Task: estimate the r²SCAN result for a Ga atom (bonded to 4 O; 3.60 Å from the defect) at interstitial H (charge -1; as a hydroxyl; nearest metals Ga at 2.4 Å, Ga at 2.5 Å, Ga at 2.6 Å, Ga at 2.6 Å and Ga at 2.9 Å) in amorphous gallium zinc oxide with an atomic Ga:Zn ratio of 5:1 (remark: not checked against measurements; a learned potential made the glass; metals trap two of the electrons; includes a lasting rearrangement of the glass; without the cell's charged background, about 0.2 eV higher per unit of positive charge; with the core hole its sign may differ).
Answer: Ga 1s BE shift (initial state only) vs. mean Ga BE of the defect-free film 0.06 eV and Ga 1s binding energy shift in the initial-state approximation, relative to the same atom without the defect 0.12 eV

Task: estimate the r²SCAN result for a Ga atom (bonded to 4 O; 2.52 Å from the defect) at interstitial H (charge +1; as a hydroxyl; nearest metals Zn at 2.4 Å, Ga at 2.4 Å, Ga at 2.5 Å, Zn at 2.6 Å and Ga at 2.7 Å) in amorphous gallium zinc oxide with an atomic Ga:Zn ratio of 2:1 (remark: not checked against measurements; a learned potential made the glass; without the cell's charged background, about 0.2 eV higher per unit of positive charge; with the core hole its sign may differ).
Answer: Ga 1s BE shift (initial state only) vs. mean Ga BE of the defect-free film 0.19 eV and Ga 1s binding energy shift in the initial-state approximation, relative to the same atom without the defect 0.07 eV

Task: estimate the r²SCAN result for a Ga atom (bonded to 4 O; to 5 O without the defect; 2.10 Å from the defect) at an O vacancy (charge +2; the missing O was bonded to 3 Ga; nearest metals Ga at 1.7 Å, Ga at 2.1 Å, Ga at 2.8 Å, Ga at 3.1 Å and Ga at 3.6 Å) in am-Ga₂O₃ (remark: not checked against measurements; a learned potential made the glass; includes a lasting rearrangement of the glass; without the cell's charged background, about 0.2 eV higher per unit of positive charge; with the core hole its sign may differ).
Answer: Ga 1s BE shift (initial state only) vs. mean Ga BE of the defect-free film 0.23 eV and Ga 1s binding energy shift in the initial-state approximation, relative to the same atom without the defect 0.59 eV

Q: What does r²SCAN give for a Ga atom (bonded to 4 O; 3.19 Å from the defect) at an O vacancy (charge +2; the missing O was bonded to 2 Ga and 1 Zn; nearest metals Ga at 2.0 Å, Ga at 2.1 Å, Zn at 2.1 Å, Ga at 2.2 Å and Ga at 3.2 Å) in amorphous gallium zinc oxide with an atomic Ga:Zn ratio of 1:1 (remark: not checked against measurements; a learned potential made the glass; includes a lasting rearrangement of the glass; without the cell's charged background, about 0.2 eV higher per unit of positive charge; with the core hole its sign may differ)?
A: The Ga 1s BE shift (initial state only) vs. mean Ga BE of the defect-free film is 0.24 eV and the Ga 1s binding energy shift in the initial-state approximation, relative to the same atom without the defect is 0.17 eV.

Task: estimate the r²SCAN result for a Ga atom (bonded to 5 O; to 4 O without the defect; 3.76 Å from the defect) at an O vacancy with two H 4.0 and 5.8 Å away (charge +2; as one H on metal and a hydroxyl; the missing O was bonded to 3 Ga; the metals nearest to the vacant site are Ga at 2.1 Å, Ga at 2.2 Å, Ga at 2.6 Å, Ga at 2.8 Å and Ga at 3.0 Å) in amorphous indium gallium oxide with an atomic In:Ga ratio of 1:5 (remark: not checked against measurements; a learned potential made the glass; includes a lasting rearrangement of the glass; without the cell's charged background, about 0.2 eV higher per unit of positive charge; with the core hole its sign may differ).
Answer: Ga 1s BE shift (initial state only) vs. mean Ga BE of the defect-free film -0.08 eV and Ga 1s binding energy shift in the initial-state approximation, relative to the same atom without the defect -0.06 eV

Q: What does r²SCAN give for a Ga atom (bonded to 4 O; 3.50 Å from the defect) at an O vacancy with one H 2.1 Å away (charge -1; as H on metal; the missing O was bonded to 1 In and 2 Ga; the metals nearest to the vacant site are Ga at 1.6 Å, Ga at 1.6 Å, In at 2.3 Å, Ga at 3.5 Å and Ga at 3.8 Å) in amorphous In-Ga-Zn oxide (In:Ga:Zn = 2:3:1) (remark: not checked against measurements; a learned potential made the glass; metals trap two of the electrons, and in HSE06 such forms are almost never as stable as charge +1; without the cell's charged background, about 0.2 eV higher per unit of positive charge; with the core hole its sign may differ)?
A: The Ga 1s BE shift (initial state only) vs. mean Ga BE of the defect-free film is 0.11 eV and the Ga 1s binding energy shift in the initial-state approximation, relative to the same atom without the defect is 0.00 eV.

Task: estimate the r²SCAN result for a Ga atom (bonded to 4 O; 3.88 Å from the defect) at an O vacancy (charge 0; the missing O was bonded to 3 Ga; nearest metals Ga at 1.5 Å, In at 2.2 Å, Ga at 2.8 Å, Ga at 2.9 Å and Ga at 3.4 Å) in amorphous indium gallium oxide with an atomic In:Ga ratio of 1:2 (remark: not checked against measurements; a learned potential made the glass; with the core hole its sign may differ).
Answer: Ga 1s BE shift (initial state only) vs. mean Ga BE of the defect-free film -0.35 eV and Ga 1s binding energy shift in the initial-state approximation, relative to the same atom without the defect -0.17 eV

Q: What does r²SCAN give for a Ga atom (bonded to 4 O; 3.34 Å from the defect) at an O vacancy (charge 0; the missing O was bonded to 1 Ga and 3 Zn; nearest metals Zn at 1.4 Å, Ga at 1.6 Å, Zn at 2.4 Å, Zn at 2.6 Å and Zn at 3.3 Å) in non-crystalline In–Ga–Zn oxide with [In]:[Ga]:[Zn] = 1:3:6 (remark: not checked against measurements; a learned potential made the glass; includes a lasting rearrangement of the glass; with the core hole its sign may differ)?
A: The Ga 1s BE shift (initial state only) vs. mean Ga BE of the defect-free film is -0.27 eV and the Ga 1s binding energy shift in the initial-state approximation, relative to the same atom without the defect is -0.31 eV.

Task: estimate the r²SCAN result for a Ga atom (bonded to 4 O; 3.54 Å from the defect) at interstitial H (charge -1; as H on metal; nearest metals In at 1.8 Å, In at 2.2 Å, Ga at 2.7 Å, Zn at 2.8 Å and Ga at 2.9 Å) in amorphous In-Ga-Zn oxide (In:Ga:Zn = 2:1:2) (remark: not checked against measurements; a learned potential made the glass; usually not the lowest form at this charge; without the cell's charged background, about 0.2 eV higher per unit of positive charge; with the core hole its sign may differ).
Answer: Ga 1s BE shift (initial state only) vs. mean Ga BE of the defect-free film -0.51 eV and Ga 1s binding energy shift in the initial-state approximation, relative to the same atom without the defect -0.31 eV

Q: What does r²SCAN give for a Ga atom (bonded to 5 O; to 4 O without the defect; 3.45 Å from the defect) at interstitial H (charge -1; as H on metal; nearest metals Ga at 1.6 Å, In at 2.1 Å, In at 2.6 Å, In at 3.2 Å and In at 3.5 Å) in amorphous indium gallium oxide with an atomic In:Ga ratio of 2:1 (remark: not checked against measurements; a learned potential made the glass; usually not the lowest form at this charge; without the cell's charged background, about 0.2 eV higher per unit of positive charge; with the core hole its sign may differ)?
A: The Ga 1s BE shift (initial state only) vs. mean Ga BE of the defect-free film is -0.37 eV and the Ga 1s binding energy shift in the initial-state approximation, relative to the same atom without the defect is -0.19 eV.

Q: What does r²SCAN give for a Ga atom (bonded to 4 O; 3.32 Å from the defect) at an O vacancy holding two H (charge +2; as one H on metal and a hydroxyl; the missing O was bonded to 2 Ga and 1 Zn; nearest metals Ga at 1.7 Å, Zn at 2.0 Å, Ga at 2.9 Å, Zn at 3.0 Å and Ga at 3.3 Å) in amorphous gallium zinc oxide with an atomic Ga:Zn ratio of 1:5 (remark: not checked against measurements; a learned potential made the glass; without the cell's charged background, about 0.2 eV higher per unit of positive charge; with the core hole its sign may differ)?
A: The Ga 1s BE shift (initial state only) vs. mean Ga BE of the defect-free film is 0.28 eV and the Ga 1s binding energy shift in the initial-state approximation, relative to the same atom without the defect is 0.26 eV.

Task: estimate the r²SCAN result for a Ga atom (bonded to 4 O; 2.53 Å from the defect) at an O vacancy (charge +2; the missing O was bonded to 1 In and 2 Ga; nearest metals Ga at 2.4 Å, In at 2.5 Å, Ga at 2.5 Å, Zn at 2.9 Å and Zn at 3.3 Å) in non-crystalline In–Ga–Zn oxide with [In]:[Ga]:[Zn] = 1:3:2 (remark: not checked against measurements; a learned potential made the glass; without the cell's charged background, about 0.2 eV higher per unit of positive charge; with the core hole its sign may differ).
Answer: Ga 1s BE shift (initial state only) vs. mean Ga BE of the defect-free film 0.35 eV and Ga 1s binding energy shift in the initial-state approximation, relative to the same atom without the defect 0.21 eV

Task: estimate the r²SCAN result for a Ga atom (bonded to 5 O; 3.29 Å from the defect) at interstitial H (charge -1; as H on metal; nearest metals In at 1.8 Å, In at 3.0 Å, Ga at 3.1 Å, Ga at 3.2 Å and Ga at 3.2 Å) in non-crystalline In–Ga–Zn oxide with [In]:[Ga]:[Zn] = 1:4:1 (remark: not checked against measurements; a learned potential made the glass; usually not the lowest form at this charge; includes a lasting rearrangement of the glass; without the cell's charged background, about 0.2 eV higher per unit of positive charge; with the core hole its sign may differ).
Answer: Ga 1s BE shift (initial state only) vs. mean Ga BE of the defect-free film -0.12 eV and Ga 1s binding energy shift in the initial-state approximation, relative to the same atom without the defect 0.10 eV

Task: estimate the r²SCAN result for a Ga atom (bonded to 4 O; 3.98 Å from the defect) at an O vacancy (charge 0; the missing O was bonded to 4 Zn; nearest metals Zn at 1.4 Å, Zn at 1.4 Å, Zn at 1.7 Å, Zn at 3.1 Å and Zn at 3.4 Å) in amorphous gallium zinc oxide with an atomic Ga:Zn ratio of 1:2 (remark: not checked against measurements; a learned potential made the glass; with the core hole its sign may differ).
Answer: Ga 1s BE shift (initial state only) vs. mean Ga BE of the defect-free film -0.05 eV and Ga 1s binding energy shift in the initial-state approximation, relative to the same atom without the defect -0.14 eV

Q: What does r²SCAN give for a Ga atom (bonded to 4 O; 2.88 Å from the defect) at an O vacancy with one H 3.3 Å away (charge -1; as H on metal; the missing O was bonded to 1 In and 2 Ga; the metals nearest to the vacant site are In at 1.5 Å, Ga at 1.7 Å, Ga at 2.7 Å, Ga at 3.5 Å and In at 3.7 Å) in amorphous indium gallium oxide with an atomic In:Ga ratio of 1:1 (remark: not checked against measurements; a learned potential made the glass; metals trap two of the electrons, and in HSE06 such forms are almost never as stable as charge +1; without the cell's charged background, about 0.2 eV higher per unit of positive charge; with the core hole its sign may differ)?
A: The Ga 1s BE shift (initial state only) vs. mean Ga BE of the defect-free film is 0.10 eV and the Ga 1s binding energy shift in the initial-state approximation, relative to the same atom without the defect is -0.04 eV.

Q: What does r²SCAN give for a Ga atom (bonded to 5 O; 2.85 Å from the defect) at an O vacancy holding two H (charge +2; as one H on metal and a hydroxyl; the missing O was bonded to 2 Ga and 1 Zn; nearest metals Ga at 1.8 Å, Zn at 1.9 Å, Ga at 2.8 Å, Ga at 3.2 Å and In at 3.5 Å) in amorphous In-Ga-Zn oxide (In:Ga:Zn = 10:1:1) (remark: not checked against measurements; a learned potential made the glass; without the cell's charged background, about 0.2 eV higher per unit of positive charge; with the core hole its sign may differ)?
A: The Ga 1s BE shift (initial state only) vs. mean Ga BE of the defect-free film is 0.09 eV and the Ga 1s binding energy shift in the initial-state approximation, relative to the same atom without the defect is -0.06 eV.

Q: What does r²SCAN give for a Ga atom (bonded to 4 O; 3.13 Å from the defect) at an O vacancy (charge 0; the missing O was bonded to 1 In and 2 Ga; nearest metals Ga at 1.5 Å, Ga at 1.6 Å, In at 2.3 Å, Zn at 2.9 Å and Zn at 2.9 Å) in non-crystalline In–Ga–Zn oxide with [In]:[Ga]:[Zn] = 1:2:1 (remark: not checked against measurements; a learned potential made the glass; with the core hole its sign may differ)?
A: The Ga 1s BE shift (initial state only) vs. mean Ga BE of the defect-free film is -0.18 eV and the Ga 1s binding energy shift in the initial-state approximation, relative to the same atom without the defect is 0.01 eV.

Task: estimate the r²SCAN result for a Ga atom (bonded to 4 O; 3.39 Å from the defect) at an O vacancy holding two H (charge 0; as two H on metals; the missing O was bonded to 4 In; nearest metals In at 2.1 Å, In at 2.2 Å, In at 2.5 Å, In at 2.5 Å and Ga at 3.6 Å) in non-crystalline In–Ga–Zn oxide with [In]:[Ga]:[Zn] = 3:1:2 (remark: not checked against measurements; a learned potential made the glass; with the core hole its sign may differ).
Answer: Ga 1s BE shift (initial state only) vs. mean Ga BE of the defect-free film -0.05 eV and Ga 1s binding energy shift in the initial-state approximation, relative to the same atom without the defect 0.15 eV

Q: What does r²SCAN give for a Ga atom (bonded to 4 O; 3.63 Å from the defect) at interstitial H (charge -1; as H on metal; nearest metals Zn at 1.7 Å, In at 2.0 Å, In at 2.8 Å, Zn at 3.1 Å and Ga at 3.4 Å) in non-crystalline In–Ga–Zn oxide with [In]:[Ga]:[Zn] = 1:1:2 (remark: not checked against measurements; a learned potential made the glass; usually not the lowest form at this charge; without the cell's charged background, about 0.2 eV higher per unit of positive charge; with the core hole its sign may differ)?
A: The Ga 1s BE shift (initial state only) vs. mean Ga BE of the defect-free film is -0.18 eV and the Ga 1s binding energy shift in the initial-state approximation, relative to the same atom without the defect is -0.12 eV.

Task: estimate the r²SCAN result for a Ga atom (bonded to 4 O; 3.90 Å from the defect) at an O vacancy (charge +2; the missing O was bonded to 1 In and 2 Ga; nearest metals Ga at 2.0 Å, In at 2.1 Å, In at 2.8 Å, Ga at 3.0 Å and Ga at 3.1 Å) in amorphous InGaZnO4 (cooled at 270 K/ps) (remark: not checked against measurements; a learned potential made the glass; without the cell's charged background, about 0.2 eV higher per unit of positive charge; with the core hole its sign may differ).
Answer: Ga 1s BE shift (initial state only) vs. mean Ga BE of the defect-free film 0.60 eV and Ga 1s binding energy shift in the initial-state approximation, relative to the same atom without the defect -0.06 eV